With r²SCAN, we obtain for TaNiP (Pnma) a formation energy of -0.81 eV per atom.
Calculations on Rb3AgO (Pm-3m) with r²SCAN yield a formation energy of -0.58 eV per atom.